crystal & space group & theory & result \\
\hline
ZnCs₂S₂ & Ibam & r2SCAN+rVV10 & mean Bader charge (Cs) 0.78 e; mean Bader charge (Zn) 0.88 e; mean Bader charge (S) -1.22 e \\
KH2PO4 & P21 & DFT-r2SCAN & mean Bader charge (K) 0.90 e; mean Bader charge (H) 0.66 e; mean Bader charge (P) 3.86 e; mean Bader charge (O) -1.52 e \\
Al₄PtIr₃Y₂ & P-4m2 & DFT-r2SCAN & mean Bader charge (Y) 1.84 e; mean Bader charge (Ir) -3.12 e; mean Bader charge (Pt) -2.06 e; mean Bader charge (Al) 1.93 e \\
Zn₃Pd₂Nb & P4/mmm & DFT-r2SCAN & mean Bader charge (Nb) 0.59 e; mean Bader charge (Pd) -0.49 e; mean Bader charge (Zn) 0.13 e \\